r2SCAN predicts that (La, Nb):HfO2, antipolar orthorhombic Pbca, La/(all cations) = 6.25%, Nb/(all cations) = 6.25% (clamped to the polar phase's (001) plane at -2% biaxial strain, in its own lowest orientation, one quasi-random Hf28La2Nb2O64 cell) (remark: not checked against measurements) has a relative energy with respect to the ferroelectric Pca2_1 film of -39.5 meV per formula unit. r2SCAN predicts that an extra Ge atom in amorphous SiBCN with 8% H (mean over cells' lowest sites) (remark: not checked against measurements; the glass is a bond-switching model; the guest binds to a flaw of the glass in some cells; charge or spin leaves the guest in some cells; a charge between them is left out, as it didn't stay on the guest; inside a band) has a (+4/+2) thermodynamic transition level above the valence band edge of -0.83 eV. TASK gives a Si dangling bond (backed by two N and one O) with the Si replaced by As, near the Si4O5N2/Si(001) interface (4.1 Å into the amorphous Si4O5N2 from interface 1) (remark: one site in one model; the same calculation in HSE06 missed its lab check) an ε(0/-1) − E_VBM, Si of 0.98 eV. LDA predicts that the Ruddlesden-Popper phase Ba4Hf3O10 ((001) film at 0% biaxial strain, space group I4/mmm, the ideal Ruddlesden-Popper cell's axes a ≤ b) (remark: the same calculation in r2SCAN+rVV10 missed its lab check; its symmetry isn't settled; r2SCAN+rVV10 missed a lab check of how strain shifts anatase's soft mode) has an a-axis soft-mode frequency of 103 cm-1, a soft-mode wavenumber along b of 103 cm-1, a soft phonon frequency for polarization along c of 118 cm-1, a soft-mode dielectric strength normalised to the sum over all polar phonons (E ∥ a) of 0.50, a relative contribution of the soft mode to the lattice dielectric constant along b of 0.50 and a relative contribution of the soft mode to the lattice dielectric constant along c of 0.11. r2SCAN gives B interstitial migration in orthorhombic zirconium disilicide (space group #63) (at rest B takes a site of Si and pushes that atom out, at the highest saddle for diffusion in three dimensions, B next to 3 Si and 3 Zr) (remark: rough, from a coarse k-mesh) a relaxation volume of 10.9 Å^3. harmonic transition-state theory on r2SCAN+rVV10//rev-vdW-DF2 gives *MoO2(CH3)I + *H → *MoO2I + *CH4 on Mo(111) (remark: the same calculation in rev-vdW-DF2 missed its lab check on barriers; a pose with a barely broken bond is lower) a log10 of the reverse reaction rate per site in s⁻¹ at unit coverages and 300 °C of 4.1. ωB97M-V/C-PCM//B3LYP-D4 predicts that the aqueous cleavage of the Si-As bond of SiH2(OH)-AsH2 (a cluster model of arsenic-doped silicon) by acid hydrolysis with H3O⁺ (3 further explicit waters, etchant at 1 mol/L, associative path) (remark: this method missed its lab check; the change with temperature is unreliable; probably too high, as the hydronium must stay beside the bond) has a log10(k_Eyring/s⁻¹) per bond at 80 °C with 1 mol/L etchant of -2.7 and a log10(k_Eyring/s⁻¹) per bond at 160 °C with 1 mol/L etchant of -1.6. harmonic transition-state theory on RPBE//rev-vdW-DF2 gives the reaction RuCp2* → Ru(Cp)* + (Cp)* on Ru(10-15) precovered with 8.9 O per nm² (1.69 nm² cell) (remark: the layer rearranges into a higher form than its reference, and a lower one may exist; an adsorbate's ring lies on the surface, and has nearly left its metal; the layer has a lower arrangement that the search missed; the search may have missed a lower arrangement of the layer; may be too fast, as any rise to the separated fragments isn't counted; the reactant is unbound in this method, so this means little) a log10 of the rate constant of the forward reaction in s⁻¹ at 200 °C of 9.6, a log10 of the rate constant of the forward reaction in s⁻¹ at 300 °C of 10.4 and a log10 of the rate constant of the forward reaction in s⁻¹ at 400 °C of 10.9. harmonic transition-state theory on r2SCAN+rVV10//rev-vdW-DF2 gives the decomposition of SiI3N(CH3)2* into N(CH3)2* + SiI3* on the Si-terminated (021) facet of TiSi2 in the C49 structure (cell axes a < c < b) (remark: the same calculation in rev-vdW-DF2 missed its lab check on barriers; the surface itself rearranges; an adsorbate has partly split; only an estimate, as no saddle converged) a log10 of the reverse reaction rate per site in s⁻¹ at unit coverages and 300 °C of -10.7. PBEsol predicts that the band of the symmetric Ir-Si stretch of Si bonded to two C and two Ir (mixed with the skeletal bend at Si bonded to two C and two Ir; one mode per cell) at the reacting site after the step SiMe3* → SiMe2* + Me* (earlier: SiMe3(NMe2) dissociates at its bond to NMe2) on bare Ir(111) (1.0 nm² cell) (remark: the product may have lower forms) has an average interatomic distance in the bonds that stretch of 2.377 Å. PBEsol on HSE06 geometries predicts that a C vacancy (charge -2; 3.8 Å into the 4H-SiC from the interface at the Si face (0001) of 4H-SiC; nearest its centre are Si at 1.2 Å, Si at 1.9 Å and Si at 1.9 Å) in a stack of SiO2 on the {0001} faces of 4H-SiC (remark: atoms' shifts narrowly missed their lab check; one small model of the interface) has an initial-state contribution to the defect-induced Si 2p binding-energy shift of an atom 1.2 Å from the defect's center of -0.77 eV, a defect-induced chemical shift of the silicon 2p binding energy (initial state, one atom, lower-valued of 2 environments at 1.9 Å from the defect centre) of -1.34 eV, a defect-induced initial-state Si 2p binding-energy shift averaged over 2 atoms 1.9 Å from the defect center (higher-valued of 2 site types at that distance) of -1.23 eV, a mean initial-state C 1s core-level shift (CLS) in binding energy due to the defect for 2 atoms at 3.0 Å from its centre (lower in value of 2 inequivalent sets there) of -0.95 eV, a defect-induced initial-state C 1s binding-energy shift averaged over 2 atoms 3.0 Å from the defect center (higher-valued of 2 site types at that distance) of -0.46 eV and a defect-induced chemical shift of the carbon 1s binding energy (initial state, one atom, lower-valued of 2 environments at 3.1 Å from the defect centre) of -1.15 eV. r2SCAN on r2SCAN+rVV10 geometries gives the reaction Nb-O + CH3OH → Nb-OCH3 + H-O of one molecule with one Nb-O bond in amorphous-phase Nb2O5 (at one 1.83 Å bond picked as typical, with the attacked Nb bonded to 5 O, and the leaving O to 2 Nb at an angle of 136° to the bond) (remark: barely checked against measurements; a learned potential made the glass; other bonds change too; probably about 0.2 eV too low, to judge by coupled cluster on molecules; the search is unsure in glasses with a metal; includes the molecule's move from another atom, where it may react more easily; the attacked bond doesn't fully break; the search may have missed a lower form) a reaction barrier measured from the molecule's most stable state beside the bond of 0.97 eV.